Calculated properties

Formula & Symmetry & Theory & Heat of formation [eV atom⁻¹] \\
\hline
Fr$_{2}$Au$_{6}$Se$_{3}$S & Cm & r2SCAN & -0.5 \\
V$_{5}$WC$_{3}$ & P3m1 & r2SCAN & -0.5 \\
Ni7Cu & Fm-3m & MACE-MPA-0 (machine-learned potential) & 0.0 \\
Zn$_{3}$STe$_{2}$ & Cc & PBEsol & -0.5 \\